Calculated properties

MS0 predicts that CsCl-type InSe in Pm-3m has an electronic density of states near the Fermi level (within about 0.2 eV) of 0.334 states/eV per atom and a mean magnitude of the group velocity on the Fermi surface of 8.712 10⁵ m/s. r2SCAN+SOC predicts that Zr3VMoC5 in Cm has an electronic density of states near the Fermi level (within about 0.2 eV) of 0.329 states/eV per atom. DFT (r2SCAN) predicts that Ru2NiSi2 in P3m1 has an electronic density of states near the Fermi level (within about 0.2 eV) of 0.814 states/eV per atom. DFT (r2SCAN) predicts that alpha-TiAu (-0.8% uniaxial strain along [001]) has an electronic density of states near the Fermi level (within about 0.2 eV) of 0.498 states/eV per atom, a mean magnitude of the group velocity on the Fermi surface of 4.182 10⁵ m/s, an energy relative to the unstrained structure of 0.422 meV/atom and a uniaxial stress (tension positive) of -0.908 GPa.